Computed values

## Si₂AsP [R3m, No. 160], carriers: holes, per-atom: 0.1
r2SCAN results
r2SCAN superconducting transition temperature at a doping of 0.1 holes per atom: 0.5 K
anisotropic Tc at a doping of 0.1 holes per atom (r2SCAN): 2.4 K
r2SCAN electron-phonon coupling constant λ at a doping of 0.1 holes per atom: 0.39
r2SCAN ωln for hole doping of 0.1 per atom: 17.6 meV

## MgSb [Pbca, No. 61], carriers: holes, per-atom: 0.1
r2SCAN results
remark: the doped crystal may be unstable
r2SCAN superconducting transition temperature at a doping of 0.1 holes per atom: 4.6 K
anisotropic Tc at a doping of 0.1 holes per atom (r2SCAN): 5.1 K
r2SCAN electron-phonon coupling constant λ at a doping of 0.1 holes per atom: 0.86
r2SCAN ωln for hole doping of 0.1 per atom: 8.0 meV